{"compound": "bare Ru(0001) slab", "system": "reaction HfCpCl3 → Hf(C5H5)Cl2* + Cl* (HfCpCl3 = trichloro(cyclopentadienyl)hafnium) at a full inhibitor layer of bis(dimethylamino)dimethylsilane (bound by SiMe2(NMe2)2 → SiC6H17N2* + ½ H2; 1.9 per nm²), less one molecule per cell,, in-plane cell area 1.57 nm², pressure of the gas 10 Pa", "method": "transition-state theory on rev-vdW-DF2//r2SCAN+rVV10", "remark": "not checked against measurements; the product can fall back, so it assumes a further step that takes 1 s; with estimated vibrations", "log10 of the net rate per site in s⁻¹, ignoring competing reactions (150 °C)": 1.2, "log10 of the net rate per site in s⁻¹, ignoring competing reactions (250 °C)": 1.1, "log10 of the net rate per site in s⁻¹, ignoring competing reactions (350 °C)": 0.9}
{"compound": "amorphous Si₃N₄, surface groups: 4.3 NH₂/nm² + 4.3 NH/nm²", "system": "reaction [C5H7O2]* + Hf(OiPr)4 → OiPr* + [C5H7O2]Hf(OiPr)3 (Hf(OiPr)4 = tetraisopropoxohafnium) at a full inhibitor layer of acetylacetone (enol) (bound by Hacac + NH2* → C5H7O2* + NH3; 3.4 per nm²), less one molecule per cell,, in-plane cell area 1.16 nm², pressure of the gas 10 Pa", "method": "transition-state theory on HSE06-D3(BJ)//r2SCAN+rVV10", "remark": "not checked against measurements; crowded by its periodic images; its edge-sharing tetrahedra may be unusually reactive; one patch of a glass that a learned potential made; the slab has a lower form; with estimated vibrations", "log10 of the net rate per site in s⁻¹, ignoring competing reactions (150 °C)": -30.2, "log10 of the net rate per site in s⁻¹, ignoring competing reactions (250 °C)": -25.7, "log10 of the net rate per site in s⁻¹, ignoring competing reactions (350 °C)": -22.5}
{"compound": "bare Mo(110)", "system": "reaction Ru(EtCp)2 → C14H17Ru* + H* (by C-H scission; Ru(EtCp)2 = bis(ethylcyclopentadienyl)ruthenium) at a full inhibitor layer of acetic acid (bound by AcOH → C2H3O* + O* + ½ H2; 3.9 per nm²), less one molecule per cell,, 1.54 nm² cell, gas at 10 Pa", "method": "transition-state theory on r2SCAN+rVV10", "remark": "not checked against measurements; assumes that the H is carried off; with estimated vibrations", "log10 of the net rate per site in s⁻¹, ignoring competing reactions (150 °C)": 3.6, "log10 of the net rate per site in s⁻¹, ignoring competing reactions (250 °C)": 2.7, "log10 of the net rate per site in s⁻¹, ignoring competing reactions (350 °C)": 2.1}
{"compound": "a-SiO₂ (4.1 OH/nm²)", "system": "reaction O-[C4H12NSi]* + Hf(MeCp)2Me(OMe) → O-Hf(MeCp)2(OMe)* + [C4H12NSi]Me (Hf(MeCp)2Me(OMe) = methoxo(methyl)bis(methylcyclopentadienyl)hafnium) at a full inhibitor layer of bis(dimethylamino)dimethylsilane (bound by SiMe2(NMe2)2 + H* → SiC4H12N* + C2H7N; 2.1 per nm²), less one molecule per cell,, in-plane cell area 1.45 nm², pressure of the gas 10 Pa", "method": "transition-state theory on optB88-vdW//r2SCAN+rVV10", "remark": "not checked against measurements; a higher saddle may lie on the way; from a constrained structure, not a true saddle; one patch of a glass that a learned potential made; the reference layer relaxed to a lower form; the slab has a lower form; with estimated vibrations", "log10 of the net rate per site in s⁻¹, ignoring competing reactions (150 °C)": -26.0, "log10 of the net rate per site in s⁻¹, ignoring competing reactions (250 °C)": -21.8, "log10 of the net rate per site in s⁻¹, ignoring competing reactions (350 °C)": -18.9}
{"compound": "p(2×2) asymmetric-dimer structure of clean Si₀.₅Ge₀.₅(100)", "system": "reaction SiH3Cl → SiH3* + Cl*, in-plane cell area 1.22 nm², pressure of the gas 10 Pa", "method": "transition-state theory on r2SCAN+rVV10", "remark": "this method missed its lab check on sticking probabilities; a by-product's leaving isn't counted; a lower path may exist; no saddle was found; one random arrangement of the alloy; the product can fall back, so it assumes a further step that takes 1 s", "log10 of the net rate per site in s⁻¹, ignoring competing reactions (150 °C)": 4.5, "log10 of the net rate per site in s⁻¹, ignoring competing reactions (250 °C)": 4.1, "log10 of the net rate per site in s⁻¹, ignoring competing reactions (350 °C)": 2.0, "log10 of the net rate per site in s⁻¹, ignoring competing reactions (450 °C)": 0.2}
{"compound": "bare W(110) slab", "system": "reaction Mo(PhEt)2 → C16H19Mo* + H* (by C-H scission; Mo(PhEt)2 = bis(ethylbenzene)molybdenum) at a full inhibitor layer of 3-hexyne (bound by hexyne → C6H9* + ½ H2; 3.4 per nm²), in-plane cell area 1.48 nm², pressure of the gas 10 Pa", "method": "transition-state theory on optB88-vdW//r2SCAN+rVV10", "remark": "not checked against measurements; a structure isn't fully relaxed; assumes that the H is carried off; with estimated vibrations", "log10 of the net rate per site in s⁻¹, ignoring competing reactions (150 °C)": -12.5, "log10 of the net rate per site in s⁻¹, ignoring competing reactions (250 °C)": -10.7, "log10 of the net rate per site in s⁻¹, ignoring competing reactions (350 °C)": -9.4}
{"compound": "a-HfO₂ (6.7 OH/nm²)", "system": "reaction Ru(cymene)(chd) → Ru(cymene)* + chd (Ru(cymene)(chd) = (1,3-cyclohexadiene)(p-cymene)ruthenium), in-plane cell area 1.19 nm², pressure of the gas 10 Pa", "method": "transition-state theory on optB88-vdW//r2SCAN+rVV10", "remark": "r2SCAN+rVV10 missed its lab check on sticking probabilities; a lower path may exist; crowded by its periodic images; one patch of a glass that a learned potential made; with estimated vibrations", "log10 of the net rate per site in s⁻¹, ignoring competing reactions (150 °C)": -25.2, "log10 of the net rate per site in s⁻¹, ignoring competing reactions (250 °C)": -18.4, "log10 of the net rate per site in s⁻¹, ignoring competing reactions (350 °C)": -15.6, "log10 of the net rate per site in s⁻¹, ignoring competing reactions (450 °C)": -13.8}
{"compound": "bare TiN(100)", "system": "reaction [C4H9S]* + Mo(MeCp)(CO)2(NO) → [C4H9S]Mo(MeCp)(CO)(NO)* + CO (Mo(MeCp)(CO)2(NO) = dicarbonyl(methylcyclopentadienyl)(nitrosyl)molybdenum) at a full inhibitor layer of butanethiol (bound by BuSH → C4H9S* + ½ H2; 5.6 per nm²), less one molecule per cell,, 1.78 nm² cell, gas at 10 Pa", "method": "transition-state theory on rev-vdW-DF2//r2SCAN+rVV10", "remark": "not checked against measurements; an unconfirmed saddle; other bonds change too; the reference layer relaxed to a lower form; with estimated vibrations", "log10 of the net rate per site in s⁻¹, ignoring competing reactions (150 °C)": -27.9, "log10 of the net rate per site in s⁻¹, ignoring competing reactions (250 °C)": -23.3, "log10 of the net rate per site in s⁻¹, ignoring competing reactions (350 °C)": -20.1}
{"compound": "a-TiO₂ (4.1 OH/nm²)", "system": "reaction O-H* + TiCl4 → O-TiCl3* + HCl at a full inhibitor layer of butanethiol (bound by BuSH + OH* → C4H9S* + H2O; 2.7 per nm²), in-plane cell area 1.46 nm², pressure of the gas 10 Pa", "method": "transition-state theory on ωB97M-V//r2SCAN+rVV10", "remark": "not checked against measurements; an unconfirmed saddle; one patch of a glass that a learned potential made; the separated products may be too high; with estimated vibrations", "log10 of the net rate per site in s⁻¹, ignoring competing reactions (150 °C)": 0.8, "log10 of the net rate per site in s⁻¹, ignoring competing reactions (250 °C)": 3.1, "log10 of the net rate per site in s⁻¹, ignoring competing reactions (350 °C)": 4.1}
{"compound": "a-Al₂O₃ (7.2 OH/nm²)", "system": "reaction [C2H3O2]* + AlMe3 → Me* + [C2H3O2]AlMe2* (AlMe3 = trimethylaluminium) at a full inhibitor layer of acetic acid (bound by AcOH + OH* → C2H3O2* + H2O; 5.4 per nm²), in-plane cell area 1.11 nm², pressure of the gas 10 Pa", "method": "transition-state theory on rev-vdW-DF2//r2SCAN+rVV10", "remark": "not checked against measurements; from a constrained structure, not a true saddle; one patch of a glass that a learned potential made; the product can fall back, so it assumes a further step that takes 1 s; the reference layer relaxed to a lower form; the slab has a lower form; with estimated vibrations", "log10 of the net rate per site in s⁻¹, ignoring competing reactions (150 °C)": -21.0, "log10 of the net rate per site in s⁻¹, ignoring competing reactions (250 °C)": -19.8, "log10 of the net rate per site in s⁻¹, ignoring competing reactions (350 °C)": -19.0}
{"compound": "Cu₂O(100) slab with 5.6 bridge-bonded OH per nm² (native Cu oxide model)", "system": "reaction [C2H5O]* + Ru(tmm)(CO)3 → [C2H5O]Ru(tmm)(CO)2* + CO (Ru(tmm)(CO)3 = tricarbonyl(trimethylenemethane)ruthenium) at a full inhibitor layer of ethanol (bound by EtOH + OH* → C2H5O* + H2O; 5.6 per nm²), in-plane cell area 1.43 nm², pressure of the gas 10 Pa", "method": "transition-state theory on optB88-vdW//r2SCAN+rVV10", "remark": "not checked against measurements; from a constrained structure, not a true saddle; the final products' energy is unknown; with estimated vibrations", "log10 of the net rate per site in s⁻¹, ignoring competing reactions (150 °C)": -43.9, "log10 of the net rate per site in s⁻¹, ignoring competing reactions (250 °C)": -35.6, "log10 of the net rate per site in s⁻¹, ignoring competing reactions (350 °C)": -30.0}
{"compound": "bare Cu(111)", "system": "reaction HBpin → B(pin)* + H* (HBpin = pinacolborane), 0.88 nm² cell, gas at 10 Pa", "method": "transition-state theory on optB88-vdW//r2SCAN+rVV10", "remark": "r2SCAN+rVV10 missed its lab check on sticking probabilities; assumes that the H is carried off", "log10 of the net rate per site in s⁻¹, ignoring competing reactions (150 °C)": 0.8, "log10 of the net rate per site in s⁻¹, ignoring competing reactions (250 °C)": 0.7, "log10 of the net rate per site in s⁻¹, ignoring competing reactions (350 °C)": 0.7, "log10 of the net rate per site in s⁻¹, ignoring competing reactions (450 °C)": 0.8}
{"compound": "bare Co(0001)", "system": "reaction HfCl4 → HfCl3* + Cl* at a full inhibitor layer of aniline (bound by aniline → C6H6N* + ½ H2; 2.0 per nm²), less one molecule per cell,, 1.47 nm² cell, gas at 10 Pa", "method": "transition-state theory on r2SCAN+rVV10", "remark": "not checked against measurements; an unconfirmed saddle; the product can fall back, so it assumes a further step that takes 1 s; with estimated vibrations", "log10 of the net rate per site in s⁻¹, ignoring competing reactions (150 °C)": -0.4, "log10 of the net rate per site in s⁻¹, ignoring competing reactions (250 °C)": -0.1, "log10 of the net rate per site in s⁻¹, ignoring competing reactions (350 °C)": 0.1}
{"compound": "bare C54-TiSi2(001)", "system": "reaction [C5H7O2]* + Hf(NMe2)4 → NMe2* + [C5H7O2]Hf(NMe2)3* (Hf(NMe2)4 = tetrakis(dimethylamido)hafnium) at a full inhibitor layer of acetylacetone (enol) (bound by Hacac → C5H7O2* + H*; 2.6 per nm²), 1.57 nm² cell, gas at 10 Pa", "method": "transition-state theory on optB88-vdW//r2SCAN+rVV10", "remark": "not checked against measurements; from a constrained structure, not a true saddle; other bonds change too; the product can fall back, so it assumes a further step that takes 1 s; the slab has a lower form; with estimated vibrations", "log10 of the net rate per site in s⁻¹, ignoring competing reactions (150 °C)": -21.7, "log10 of the net rate per site in s⁻¹, ignoring competing reactions (250 °C)": -20.1, "log10 of the net rate per site in s⁻¹, ignoring competing reactions (350 °C)": -19.9}
{"compound": "amorphous WO₃ with 4.1 OH/nm² (model of the native oxide on W)", "system": "reaction O-H* + MoO2Cl2 → O-MoO2Cl* + HCl at a full inhibitor layer of ethanol (bound by EtOH + OH* → C2H5O* + H2O; 3.4 per nm²), less one molecule per cell,, in-plane cell area 1.46 nm², pressure of the gas 10 Pa", "method": "transition-state theory on optB88-vdW//r2SCAN+rVV10", "remark": "not checked against measurements; from a constrained structure, not a true saddle; one patch of a glass that a learned potential made; with estimated vibrations", "log10 of the net rate per site in s⁻¹, ignoring competing reactions (250 °C)": 0.3, "log10 of the net rate per site in s⁻¹, ignoring competing reactions (400 °C)": 0.0, "log10 of the net rate per site in s⁻¹, ignoring competing reactions (550 °C)": -0.1}